First-principles data

SrPb2O2Se [P21/m] (T = 600 K) was studied in r²SCAN, where its cubic anharmonic force as a percentage of the harmonic force at classical thermal displacements equals 29, its Γ_4ph as a percentage of Γ_total for heat-carrying phonons equals 21 and its percentage of lattice thermal conductivity from wave-like tunnelling equals 24.

silver jarosite (AgFe3(SO4)2(OH)6) was studied in r²SCAN+U, where its √⟨u_c²⟩ of S at 298 K equals 0.069 angstrom, its 298 K rms displacement ⟨u_⊥c²⟩^(1/2) of sulfur atoms equals 0.087 angstrom, its √⟨u_c²⟩ of O at 298 K equals 0.105 angstrom and its 298 K rms displacement ⟨u_⊥c²⟩^(1/2) of oxygen atoms equals 0.107 angstrom.

N-type conduction in SrPd [Cmcm] was studied in r²SCAN + SOC (remark: The undoped crystal's own electrons and holes change the coefficient by 10 μV/K or more up to 10²⁰ per cm³ at 300 K, up to 10²¹ at 600 K and up to 10²¹ at 900 K, and the second set's often at heavier doping and lower temperature too. Those values hang on the overlap, and on giving electrons and holes the same relaxation time), where its Seebeck coefficient α for a doping density of 1e+18/cm³ at 900 K equals -19 μV K⁻¹, its Seebeck coefficient α for a doping density of 1e+19/cm³ at 900 K equals -19 μV K⁻¹, its Seebeck coefficient α for a doping density of 1e+20/cm³ at 900 K equals -24 μV K⁻¹ and its Seebeck coefficient α for a doping density of 1e+21/cm³ at 900 K equals -51 μV K⁻¹.

BiAlTeO6 [P312] (T = 300 K) was studied in r²SCAN, where its κ_L along a equals 7.4 W/m·K, its phonon thermal conductivity along b equals 7.4 W/m·K and its lattice thermal conductivity κ_l in the c direction equals 5.3 W/m·K.

Within r²SCAN + SOC, trigonal barium disilicide [P-3m1] (remark: The undoped crystal's own electrons and holes change the coefficient by 10 μV/K or more up to 10²¹ per cm³ at 300 K, up to 10²¹ at 600 K and up to 10²¹ at 900 K, and the second set's often at heavier doping and lower temperature too. Those values, of which some even have their sign reversed, hang on the overlap, and on giving electrons and holes the same relaxation time. r2SCAN can close a real gap. HSE06 gives these bands no gap) is found to have a σ/τ at zero doping and T = 300 K of 240 ×10¹⁸ per Ω m s, a σ/τ at zero doping and T = 600 K of 240 ×10¹⁸ per Ω m s and a σ/τ at zero doping and T = 900 K of 250 ×10¹⁸ per Ω m s.

Within r²SCAN, KGeON [Pca21] (remark: without LO-TO splitting) is found to have a highest Γ-point phonon frequency of 846 cm-1.

Within r²SCAN + SOC, valence-band holes in TiSn9O20 [C2/m] is found to have a maximum power factor per unit relaxation time (PF/τ) at room temperature of 4.9 ×10¹⁰ W/(m K² s), a maximum power factor per unit relaxation time (PF/τ) at 600 K of 11 ×10¹⁰ W/(m K² s) and a maximum power factor per unit relaxation time (PF/τ) at 900 K of 15 ×10¹⁰ W/(m K² s).

Within r²SCAN + SOC, electrons in Ba3Zn6Si4TeO20 [C2/m] is found to have a maximum power factor per unit relaxation time (PF/τ) at room temperature of 2.7 ×10¹⁰ W/(m K² s), a maximum power factor per unit relaxation time (PF/τ) at 600 K of 7.2 ×10¹⁰ W/(m K² s) and a maximum power factor per unit relaxation time (PF/τ) at 900 K of 12 ×10¹⁰ W/(m K² s).